Calculated properties

r²SCAN gives NiBi2O6 in P42/mnm (remark: doubtful) a bulk modulus of 157 GPa.

PET-OMat-S (machine-learned potential) predicts that Pd6AgBi in P4/mmm has a bulk modulus of 133 GPa.

optPBE-vdW predicts that LN-type ZnTiO3 has a bulk modulus of 167 GPa.

SevenNet-0 (machine-learned potential) gives fergusonite YNbO4 in C2/c a bulk modulus of 130 GPa.

PET-OMAD-S+D3(BJ) (machine-learned potential) gives Mg3CdSeTe3 in Amm2 a bulk modulus of 42 GPa.

PBEsol predicts that CsHg2GaSe4 in I222 has a bulk modulus of 17 GPa.

PBEsol predicts that Pb3SnS2Se2 in P4/mmm has a bulk modulus of 57 GPa.

PBEsol predicts that Pt2NiCu2Al7 in Cm has a bulk modulus of 123 GPa.

PBEsol gives KRb2Tl3I6 in C2/m (remark: doubtful: it relaxed to a cell whose proportions differ from the given one's by over 8%) a bulk modulus of 14 GPa.

MACE-MPA-0 (machine-learned potential) predicts that Fe2NiPt4In in Fmmm has a bulk modulus of 187 GPa.

MACE-MPA-0 (machine-learned potential) gives Sr3Zn2Ga in P-3m1 a bulk modulus of 28 GPa.

PBEsol predicts that Cs2LiAlCl6 in P-3m1 has a bulk modulus of 14 GPa.

MACE-MPA-0 (machine-learned potential) predicts that La2Cr4Si3GeC2 in I4mm has a bulk modulus of 136 GPa.

PBEsol predicts that Cd3Zn2SeTe4 in Imm2 has a bulk modulus of 47 GPa.

PBEsol predicts that ZrNi2Cu in I4/mmm has a bulk modulus of 176 GPa.

PET-OMat-S+D3(BJ) (machine-learned potential) predicts that Ga5Al3Se7S in P3m1 has a bulk modulus of 31 GPa.

SevenNet-l3i5+D3(BJ) (machine-learned potential) gives SrMg5O6 in C2/m a bulk modulus of 130 GPa.

PET-OMat-S (machine-learned potential) gives Y8Ge3Se5 in R-3m a bulk modulus of 68 GPa.

PET-OMat-S (machine-learned potential) gives MgZr3Co2 in P4/mmm a bulk modulus of 85 GPa.

PBEsol gives Ba4Sr3MgSi4 in Pm a bulk modulus of 31 GPa.

HSE06 predicts that CsRbH2Br4 in I422 has a bulk modulus of 10 GPa.

r²SCAN predicts that Ba2Ga2Al2Se7S in Cm has a bulk modulus of 31 GPa.

rVV10 predicts that HfZrNb2Se6Te2 in Pm has a bulk modulus of 38 GPa.

PBEsol gives CoRh2Se4 in Fd-3m a bulk modulus of 131 GPa.

PET-MAD-S 1.6 (machine-learned potential) gives Zr6Se3S in Amm2 a bulk modulus of 80 GPa.

r²SCAN predicts that In3TiSn2O6 in C2/m has a bulk modulus of 121 GPa.

PET-MAD-S 1.6 (machine-learned potential) predicts that Ba3ZnInGe2 in C2/c has a bulk modulus of 35 GPa.

PBEsol gives MgGeSbAs in I212121 a bulk modulus of 49 GPa.

SevenNet-l3i5 (machine-learned potential) gives SnHfSi2O7 in C2 a bulk modulus of 122 GPa.

PBEsol predicts that Pb2CdSe2Te in P-3m1 has a bulk modulus of 56 GPa.

PBEsol gives CsK2InF4 in Cm a bulk modulus of 19 GPa.

EAM (force field) predicts that Ag7Au2Cu in Pm has a bulk modulus of 113 GPa.